crystal	symmetry	theory	atomic volume [Å³/atom]
K₂NaScP₂	Ibam, No. 72	DFT (r2SCAN)	27.6
Na₂HfF₆	R3, No. 146	hybrid DFT (HSE06)	16.2